Simulation summary

Q: What does DFT (r2SCAN) give for neutral copper on the hafnium site in Al2 Cu2 Fe1 Hf2 Pd1 (space group Pmm2) (supercell size: 32 atoms)?
A: The mean outward shift of the defect site's first shell of neighbours is -0.072 Å and the largest shift of a host atom is 0.200 Å.

Q: What does DFT (r2SCAN) give for a neutral oxygen vacancy (site 3 of 6) in B2 Cd3 O6 (space group P-1) (supercell size: 44 atoms)?
A: The mean outward shift of the defect site's first shell of neighbours is -0.061 Å and the largest shift of a host atom is 0.370 Å.

Q: What does DFT-PBEsol give for a neutral S vacancy (site 3 of 4) in Ag2FeSiS4 (space group Pc) (32-atom cell)?
A: The mean outward shift of the defect site's first shell of neighbours is -0.608 Å and the largest shift of a host atom is 1.127 Å.

Q: What does DFT-PBEsol give for a neutral antimony vacancy (site 1 of 7) in As1 Ga7 In1 Sb7 (space group R3m) (supercell size: 48 atoms)?
A: The mean outward shift of the defect site's first shell of neighbours is -0.698 Å and the largest shift of a host atom is 1.694 Å.

Task: estimate the DFT-PBEsol result for a neutral tantalum vacancy in Co3 Ru1 Ta2 (space group P6_3/mmc) (supercell size: 36 atoms).
Answer: mean outward shift of the defect site's first shell of neighbours -0.034 Å and largest shift of a host atom 0.351 Å

Task: estimate the DFT (r2SCAN) result for a neutral Pd-on-P antisite in BaPd4BiP2 (space group P4/mmm) (32-atom cell).
Answer: mean outward shift of the defect site's first shell of neighbours -0.115 Å and largest shift of a host atom 0.260 Å

Task: estimate the DFT (r2SCAN) result for a neutral silicon vacancy (site 2 of 3) in ordered Ge0.4Si0.6 (space group I-4m2) (supercell size: 30 atoms).
Answer: mean outward shift of the defect site's first shell of neighbours -0.193 Å and largest shift of a host atom 0.258 Å

Task: estimate the r2SCAN+rVV10 result for a neutral tellurium vacancy (site 3 of 6) in Mo3 S2 Te6 W1 (space group Cm) (supercell size: 24 atoms).
Answer: mean outward shift of the defect site's first shell of neighbours -0.067 Å and largest shift of a host atom 0.081 Å

Task: estimate the DFT-PBEsol result for neutral manganese on the cobalt site in Co1 Hf1 Mn1 Nb1 (space group F-43m) (supercell size: 32 atoms).
Answer: mean outward shift of the defect site's first shell of neighbours -0.011 Å and largest shift of a host atom 0.030 Å

Q: What does DFT (r2SCAN) give for neutral palladium on the niobium site in Nb2 Pd9 Zn1 (space group P4/mmm) (supercell size: 24 atoms)?
A: The mean outward shift of the defect site's first shell of neighbours is 0.021 Å and the largest shift of a host atom is 0.102 Å.

Q: What does DFT (r2SCAN) give for a neutral Cd vacancy (site 3 of 4) in PbCd7S8 (space group Amm2) (32-atom cell)?
A: The mean outward shift of the defect site's first shell of neighbours is -0.065 Å and the largest shift of a host atom is 0.249 Å.

Task: estimate the DFT (r2SCAN) result for a neutral oxygen vacancy in Ba5 Bi2 O2 (space group P4/mmm) (supercell size: 36 atoms).
Answer: mean outward shift of the defect site's first shell of neighbours 0.202 Å and largest shift of a host atom 0.235 Å